Calculated properties

formula & symmetry & case & method & remark & n & birefringence Δn & measured \\
\hline
monoclinic Ca$_{2}$InNbO$_{6}$ & P2$_{1}$/c & - & BLYP & of the electrons alone, at long wavelengths & 2.19 & 0.0303 & - \\
monoclinic Ba$_{2}$O$_{7}$Si$_{2}$Zn & C2/c & - & HSEsol & of the electrons alone, at long wavelengths & 1.71 & 0.0237 & - \\
TlCl & Pm-3m & - & r2SCAN0 & of the electrons alone, at long wavelengths & 2.14 & 0.000 & refractive index 2.19 (at 10000 nm) \\
cubic GeTe & Fm-3m & - & HSEsol & of the electrons alone, at long wavelengths & 8.65 & 0.000 & GeTe (distorted rock-salt, R3m): refractive index 6 (electronic part, low-frequency (long-wavelength) limit) \\
corundum-type Mg$_{4}$Nb$_{2}$O$_{9}$ & - & - & DFT-PBEsol & of the electrons alone, at long wavelengths & 2.02 & 0.0204 & - \\
γ-BrCu & - & - & DFT-PBEsol & of the electrons alone, at long wavelengths & 2.58 & 0.000 & refractive index 2.025 (at 10600 nm) \\
orthorhombic KO$_{3}$V & Pbcm & - & DFT-PBE & of the electrons alone, at long wavelengths & 1.78 & 0.158 & refractive index 1.842 (at 589 nm, middle principal value), size of the birefringence 0.142 \\
7M weberite Ca$_{2}$O$_{7}$Ta$_{2}$ & - & - & RPBE & of the electrons alone, at long wavelengths & 2.14 & 0.0202 & - \\
cubic O$_{8}$Te$_{3}$Zr & Ia-3 & - & revPBE & of the electrons alone, at long wavelengths & 2.09 & 0.000 & - \\
double perovskite AlNbO$_{6}$Sr$_{2}$ & - & - & DFT-PBEsol & of the electrons alone, at long wavelengths & 2.15 & 0.000 & - \\
tetragonal spinel LiZnNbO4 & P4322 & - & B3LYP & of the electrons alone, at long wavelengths & 1.98 & 0.0434 & - \\
tetragonal BaO$_{2}$ & - & - & DFT-PBEsol & of the electrons alone, at long wavelengths & 1.92 & 0.0668 & refractive index 1.775 (at 589 nm, middle principal value) \\
rock-salt SrS & Fm-3m & - & r2SCAN+D3 & of the electrons alone, at long wavelengths & 2.07 & 0.000 & refractive index 2.107 (B1, at 589 nm) \\
kotoite-type B$_{2}$Ni$_{3}$O$_{6}$ & - & - & DFT-PBEsol & of the electrons alone, at long wavelengths & 2.73 & 0.195 & - \\
cubic BaF$_{3}$Li & Pm-3m & at the r2SCAN+D4 geometry & DFT-r2SCAN & of the electrons alone, at long wavelengths & 1.58 & 0.000 & refractive index 1.544 (at 632.8 nm) \\
tetragonal CuN$_{3}$ & I4$_{1}$/a & at the r²SCAN equilibrium geometry & r2SCAN with independent particles and r2SCAN's gap & at long wavelengths & 2.54 & 1.24 & - \\
scheelite-type F$_{4}$GdLi & - & geometry: r2SCAN-rVV10 & DFT-HSE06 & on the structure from r²SCAN+rVV10, of the electrons alone, at long wavelengths & 1.50 & 0.0347 & - \\
AlAs & - & at the r2SCAN+D4 geometry & DFT-r2SCAN & of the electrons alone, at long wavelengths & 2.86 & 0.000 & refractive index 3.2 (300 K) \\
monoclinic La$_{2}$MgO$_{6}$Ti & P2$_{1}$/c & - & RPBE & of the electrons alone, at long wavelengths & 2.27 & 0.0380 & - \\
zinc-blende InAs & F-43m & - & DFT-HSE06 & of the electrons alone, at long wavelengths & 3.51 & 0.000 & refractive index 3.44 (high-frequency optical limit) \\
monoclinic BaO$_{9}$Te$_{4}$ & C2/c & - & revPBE & of the electrons alone, at long wavelengths & 2.01 & 0.250 & - \\
Na$_{2}$O$_{4}$S-V & - & - & revPBE & of the electrons alone, at long wavelengths & 1.47 & 0.0145 & refractive index 1.477 (at 589 nm, 293 K), size of the birefringence 0.013 (thenardite) \\
γ-CuI & - & geometry: r2SCAN-rVV10 & r2SCAN+rVV10 with independent particles and r2SCAN+rVV10's gap & at long wavelengths & 2.47 & 0.000 & refractive index 2.346 (at 589 nm, 298 K) \\
orthorhombic LiMgO$_{4}$P & Pnma & geometry: r2SCAN-rVV10 & DFT-r2SCAN & of the electrons alone, at long wavelengths & 1.61 & 0.0186 & - \\